An O atom (bonded to 2 Ga and 1 Zn at 1.83 to 1.94 Å) in amorphous InGaZnO4 of low density (4.75 g/cm³) (defect-free, quenched sample 3) was studied in r2SCAN (remark: such values missed their lab check; a learned potential made the glass), where its quadrupole coupling C_Q of ¹⁷O equals 4.54 MHz and its field-gradient asymmetry η equals 0.74.